* low-density a-InGaZnO4 (ρ = 5.24 g/cm³), Zn atom (bonded to 3 O at 1.87 to 1.96 Å), defect-free, quenched sample 3: DFT (r2SCAN) (remark: such values missed their lab check; a learned potential made the glass) ⁶⁷Zn quadrupolar coupling constant C_Q 46.3 MHz, EFG asymmetry parameter η 0.45